Within r2SCAN with HSE06 band edges, a Zr5Si3/Si (001) Schottky contact, with O segregation (remark: this method failed its lab check) is found to have a ΦBn of 0.35 eV and a ΦBp of 0.77 eV.